| compound | space group | case | functional | remark | mean phonon-defect scattering rate (0.5 THz) [ns⁻¹] | mean phonon-defect scattering rate (1 THz) [ns⁻¹] | mean phonon-defect scattering rate (1.5 THz) [ns⁻¹] | mean phonon-defect scattering rate (2 THz) [ns⁻¹] | mean phonon-defect scattering rate (3 THz) [ns⁻¹] | mean phonon-defect scattering rate (4 THz) [ns⁻¹] |
|---|---|---|---|---|---|---|---|---|---|---|
| ZnInGaO4 | R3m, rhombohedral | W_In, ordered cell, 1 × 10²⁰ defects per cm³, each with charge +2 and 1 unpaired spin, no phonon scattering by free carriers | PBEsol (partly with r2SCAN force constants) + T-matrix and Boltzmann transport | the same calculation in r2SCAN missed its lab check on dopants that give free carriers; the defect's scattering is probably a little low; leaves out scattering by the defect's spin or reorientation; the change in the bonds probably reaches beyond the atoms calculated; the real, disordered material conducts heat much less well; sensitive to a small gap between the defect's levels | 0.071 | 1.3 | 12 | 130 | 65 | 100 |